Simulation summary

| Crystal | Symmetry | Case | Functional | Remark | Energy of substitution [eV] |
|---|---|---|---|---|---|
| A15 triniobium germanide | Pm-3n, cubic | vanadium on the germanium site, substituted fraction x = 1/8 | HSE06 | doubtful: it includes the strain energy of another functional's geometry | 0.9 |